Simulation summary

Calculations on Ge on Si's site next to Si on C's site in 4H-SiC in P63mc (on the hexagonal site of Si and the quasi-cubic site of C, net spin 1 μB at charge +1 and 0 μB at charge 0) with HSE (remark: the same atoms are lower as another defect) yield a (+/0) CTL above the VBM of 0.30 eV and a (+/0) CTL below the CBM of 2.84 eV.
With r²SCAN, we obtain for an oxygen interstitial paired with a substitutional selenium atom in diamond cubic Si (lowest-energy configuration for each charge state) a (2+/+) CTL above the VBM of 0.25 eV, a pressure dependence of the (+2/+1) level above EV, d(ET − EV)/dP of -3 meV/GPa and a linear pressure coefficient of E_CBM − ε(+2/+1) of -15 meV/GPa.
With HSE, we obtain for interstitial Ti in Ga3AlP4 in P-43m (an ordered alloy) (remark: a lower state may be missing; less sure for a partly filled d or f shell; a charge may not be stable; this method missed its lab check) a (3+/2+) CTL above the VBM of 0.15 eV and a (3+/2+) CTL below the CBM of 2.13 eV.
With r2SCAN+rVV10 with spin–orbit coupling, we obtain for Si-for-Ge substitution in suspended single-layer GeS with puckered (phosphorene-like) structure (remark: an unsure charge correction; such values missed their lab check) a (0/2-) CTL above the VBM of 2.28 eV, a (0/2-) CTL below the CBM of -0.33 eV and a CTL (0/-2) w.r.t. vacuum of -3.05 eV.
Calculations on Ru interstitial within a freestanding 2H-MoS2 monolayer with HSE (remark: the same atoms are lower as another defect; such values missed their lab check) yield a (+/0) CTL above the VBM of 0.47 eV, a (+/0) CTL below the CBM of 1.75 eV, a CTL (+1/0) w.r.t. vacuum of -5.91 eV, a (0/-) CTL above the VBM of 2.58 eV, a (0/-) CTL below the CBM of -0.35 eV and a CTL (0/-1) w.r.t. vacuum of -3.80 eV.
Calculations on Ga on Sn's site beside a vacancy of S in free-standing monolayer 1T-SnS2 with r2SCAN+rVV10 (remark: such values missed their lab check) yield a (0/-) CTL above the VBM of 1.81 eV, a (0/-) CTL below the CBM of 0.14 eV and a CTL (0/-1) w.r.t. vacuum of -5.30 eV.
With r2SCAN with HSE06 band edges, we obtain for a cobalt interstitial in Al3InAs4 in P-43m, cubic (chemically ordered alloy) (remark: a lower state may be missing; less sure for a partly filled d or f shell; a charge may not be stable) a (2+/+) CTL above the VBM of 0.07 eV and a (2+/+) CTL below the CBM of 2.08 eV.
With rev-vdW-DF2, we obtain for Cl on Se's site beside Cl on Se's site across the layer in free-standing monolayer 2H-WSe2 (remark: such values missed their lab check) a (0/-) CTL above the VBM of 1.56 eV, a (0/-) CTL below the CBM of 0.04 eV and a CTL (0/-1) w.r.t. vacuum of -3.75 eV.
With DD-r2SCAN, we obtain for a fluorine substitutional on oxygen paired with a calcium substitutional on aluminum in alpha-Al2O3 in R-3c, rhombohedral (lowest-energy configuration for each charge state) (remark: not checked against measurements) a (+/0) CTL above the VBM of 1.60 eV, a pressure dependence of the (+1/0) level above EV, d(ET − EV)/dP of -4 meV/GPa and a linear pressure coefficient of E_CBM − ε(+1/0) of 54 meV/GPa.
With DD-r2SCAN, we obtain for a hydrogen interstitial paired with a titanium substitutional on hafnium in monoclinic HfO2 (total magnetization (μB): 1 for q = -2, 2 for q = -3) (remark: the pair isn't bound at some charges) a (2-/3-) CTL above the VBM of 5.86 eV and a (2-/3-) CTL below the CBM of 0.72 eV.
Calculations on La on Zn's site in MgZn7Se8 in F-43m (an ordered alloy, on the 4b site with 4 Se neighbours at a mean 2.47 Å) with r2SCAN with HSE06 band edges + a hydrogenic model with r2SCAN's band mass (remark: less sure for a partly filled d or f shell; the host's gap may be too narrow; this method missed its lab check) yield a (+/0) CTL above the VBM of 2.47 eV and a (+/0) CTL below the CBM of 0.02 eV.
With DD-RSH-CAM, we obtain for Sc on Y's site in YAG (Y3Al5O12) in Ia-3d (remark: less sure for a partly filled d or f shell; the carriers may be the host's own; a charge may not be stable; the host's gap may be too wide) a (2+/0) CTL above the VBM of 1.74 eV, a (2+/0) CTL below the CBM of 6.34 eV, a (0/-) CTL above the VBM of 7.28 eV and a (0/-) CTL below the CBM of 0.80 eV.
Calculations on Ag on Al's site in Al4Sb3As in P-43m (an ordered alloy) with DD-RSH-CAM (remark: spin-orbit coupling matters here, and is left out; less sure for a partly filled d or f shell) yield a (0/-) CTL above the VBM of 0.44 eV, a (0/-) CTL below the CBM of 1.03 eV, a (-/2-) CTL above the VBM of 0.95 eV and a (-/2-) CTL below the CBM of 0.53 eV.
With HISS, we obtain for the oxygen vacancy paired with a magnesium substitutional on silicon in quartz (SiO2) in P3221, trigonal (spin-polarized, total moment 1 μB at charge state -1 and 0 μB at charge state -2, not the lowest-energy structure but a metastable one at charge state -2) (remark: this method missed its lab check) a (-/2-) CTL above the VBM of 6.14 eV and a (-/2-) CTL below the CBM of 2.83 eV.
With DD-r2SCAN, we obtain for Be on Ga's site next to Zn on Ga's site in wurtzite GaN in P63mc (net spin 0 μB at charge 0 and 1 μB at charge -1) (remark: one charge is never the lowest (negative U)) a (0/-) CTL above the VBM of 0.39 eV and a (0/-) CTL below the CBM of 3.30 eV.
Calculations on a molybdenum interstitial in ZnMgSe2 in P-4m2, tetragonal (chemically ordered alloy) with r2SCAN+rVV10 with HSE06 band edges (remark: a lower state may be missing; less sure for a partly filled d or f shell; the host's gap may be too narrow) yield a (2+/+) CTL above the VBM of 1.54 eV, a (2+/+) CTL below the CBM of 1.40 eV, a (+/0) CTL above the VBM of 2.47 eV, a (+/0) CTL below the CBM of 0.47 eV, a (0/-) CTL above the VBM of 2.74 eV and a (0/-) CTL below the CBM of 0.20 eV.
With r²SCAN, we obtain for Tc on Al's site in wurtzite AlN in P63mc (net spin 5 μB at charge -1 and 4 μB at charge -2) (remark: this method missed its lab check) a (-/2-) CTL above the VBM of 4.57 eV and a (-/2-) CTL below the CBM of 0.33 eV.
With HISS, we obtain for the arsenic vacancy in zinc-blende AlAs in F-43m, cubic (total magnetization (μB): 1 for q = 0, 0 for q = -1) (remark: one charge is never the lowest (negative U); this method missed its lab check) a (0/-) CTL above the VBM of 1.50 eV and a (0/-) CTL below the CBM of 0.88 eV.
Calculations on a vanadium substitutional on tantalum in ferroelectric TaLiO3 in R3c, rhombohedral with G0W0@r2SCAN + r2SCAN relaxation energies (remark: less sure for a partly filled d or f shell; the carriers may be the host's own; a charge may not be stable; the host's gap is unsure; not converged with the cell's size; not checked against measurements) yield a (4+/3+) CTL above the VBM of 0.78 eV and a (3+/2+) CTL above the VBM of 0.85 eV.
Calculations on Ga on Ge's site next to Si on Ge's site in rutile GeO2 in P42/mnm (in its lowest form at each charge) with HSEsol (remark: not checked against measurements) yield a (0/-) CTL above the VBM of 0.25 eV, a pressure dependence of the (0/-1) level above EV, d(ET − EV)/dP of -4 meV/GPa and a linear pressure coefficient of E_CBM − ε(0/-1) of 56 meV/GPa.
With HSE06 on r2SCAN geometries, we obtain for an extra Ir atom in methyl-doped organosilicate glass (SiCOH) at one CH3 to three Si (energetically preferred site of each cell, arithmetic mean over cells) (remark: not checked against measurements; the glass is a bond-switching model) a (2+/+) CTL above the VBM of 0.64 eV, a (+/0) CTL above the VBM of 3.11 eV and a (0/-) CTL above the VBM of 4.71 eV.
Calculations on a manganese interstitial in Al3GaP4 in P-43m, cubic (chemically ordered alloy) with HSE (remark: a lower state may be missing; less sure for a partly filled d or f shell; this method missed its lab check) yield a (2+/+) CTL above the VBM of 1.44 eV, a (2+/+) CTL below the CBM of 0.87 eV, a (+/0) CTL above the VBM of 2.05 eV and a (+/0) CTL below the CBM of 0.25 eV.
Calculations on interstitial O in amorphous Ga-Zn oxide (Ga:Zn = 1:2) (at a site where it rests at charge 0 as a peroxide ion, with O bonded to Ga at 1.97 Å, Zn at 2.29 Å, and O bonded to Zn at 2.05 Å, Ga at 2.11 Å, Zn at 2.21 Å) with HSE (remark: a learned potential made the glass; not checked against measurements, and a related check on crystals missed; one site in one model) yield a (0/2-) CTL above the VBM of 1.68 eV.
With DD-RSH-CAM, we obtain for a palladium interstitial in ZrHfO4 in P21, monoclinic (chemically ordered alloy) (remark: a lower state may be missing; less sure for a partly filled d or f shell; a charge may not be stable; the guest may have taken a host atom's site; this method missed its lab check) a (2-/3-) CTL above the VBM of 5.84 eV and a (2-/3-) CTL below the CBM of 0.88 eV.
With DD-r2SCAN, we obtain for a single vacancy paired with a substitutional phosphorus atom in diamond-cubic Ge in Fd-3m, cubic (lowest-energy configuration for each charge state) (remark: the spin is unsure) a (-/2-) CTL above the VBM of 0.41 eV, a pressure dependence of the (-1/-2) level above EV, d(ET − EV)/dP of -2 meV/GPa and a linear pressure coefficient of E_CBM − ε(-1/-2) of 50 meV/GPa.
With DD-r2SCAN, we obtain for P on Si's site in Si2N2O in Cmc21 (net spin 1 μB at charge -2 and 0 μB at charge -3, in a metastable form at charge -2) (remark: it has rearranged away from the named sites; one charge is never the lowest (negative U)) a (2-/3-) CTL above the VBM of 6.66 eV and a (2-/3-) CTL below the CBM of 1.38 eV.
With HSE, we obtain for Ti on B's site in cubic BAs in F-43m (in its lowest form at each charge) (remark: not checked against measurements) a (0/-) CTL above the VBM of 1.35 eV, a pressure dependence of the (0/-1) level above EV, d(ET − EV)/dP of -1 meV/GPa and a linear pressure coefficient of E_CBM − ε(0/-1) of -6 meV/GPa.
With DD-RSH-CAM, we obtain for a cerium substitutional on indium in Al7InN8 in Cm, monoclinic (chemically ordered alloy) (remark: less sure for a partly filled d or f shell; not checked against measurements) a (+/0) CTL above the VBM of 3.28 eV and a (+/0) CTL below the CBM of 1.94 eV.
With DD-r2SCAN, we obtain for a ruthenium substitutional on indium in ZB InP (lowest-energy configuration for each charge state) a (+/0) CTL above the VBM of 0.91 eV, a pressure dependence of the (+1/0) level above EV, d(ET − EV)/dP of -8 meV/GPa and a linear pressure coefficient of E_CBM − ε(+1/0) of 95 meV/GPa.
With r2SCAN with HSE06 band edges + a polaron self-interaction correction, we obtain for interstitial N in Ga7AlAs8 in F-43m (an ordered alloy) (remark: a lower state may be missing; spin-orbit coupling matters here, and is left out; may be too deep) a (0/-) CTL above the VBM of 0.77 eV and a (0/-) CTL below the CBM of 0.72 eV.
With r2SCAN+rVV10 with HSE06 band edges, we obtain for interstitial Co in 2H-MoSe2 in P63/mmc (remark: a lower state may be missing; less sure for a partly filled d or f shell; a charge may not be stable) a (+/0) CTL above the VBM of 0.76 eV, a (+/0) CTL below the CBM of 0.63 eV, a (0/-) CTL above the VBM of 0.89 eV and a (0/-) CTL below the CBM of 0.50 eV.
With r2SCAN with HSE06 band edges, we obtain for a nickel substitutional on zirconium in TiZrPb2O6 in R3m, rhombohedral (remark: less sure for a partly filled d or f shell; the host's gap is unsure; this method missed its lab check) a (0/2-) CTL above the VBM of 1.02 eV, a (0/2-) CTL below the CBM of 2.85 eV, a (2-/4-) CTL above the VBM of 3.30 eV and a (2-/4-) CTL below the CBM of 0.58 eV.